{"compound": "Cu7NiO4", "space_group": "R-3m", "system": "(10-14) surface", "method": "r²SCAN", "remark": "may be polar", "surface energy [J m-2]": 0.99}
{"compound": "Hf7Ge8", "space_group": "P2_1, monoclinic", "method": "GGA-PBEsol", "total magnetic moment per atom [μB per atom]": 0.00}
{"compound": "Ni6Al2O9", "space_group": "R-3, rhombohedral", "method": "HSE", "total magnetic moment per atom [μB per atom]": 0.00}
{"compound": "CsTaW3S8", "space_group": "P-6m2, hexagonal", "method": "r2SCAN+rVV10", "calculated lowest direct bandgap [eV]": 1.84}
{"compound": "BaSnSb2", "space_group": "I4/mcm", "system": "(110) surface", "method": "r2SCAN+rVV10", "workfunction [eV]": 2.47}
{"compound": "Cs2MgZn2Te4", "space_group": "Ibam, orthorhombic", "method": "r²SCAN", "formation energy per atom [eV per atom]": -0.99}
{"compound": "Zr32N43", "space_group": "P-1", "system": "interstitial H", "method": "r²SCAN", "H binding energy (one added atom) [eV]": 2.04, "volume change on inserting one H atom [Å3]": 2.9, "net cell magnetic moment change ΔM for one added H atom [μB]": 0.00}
{"compound": "RbCrTiO4", "space_group": "P21/m", "method": "r²SCAN", "maximum local magnetic moment [μB]": 2.38, "magnetic polarization J [T]": 0.00, "energy gain of the FM state over the most stable alternative spin configuration [meV per magnetic atom]": -8}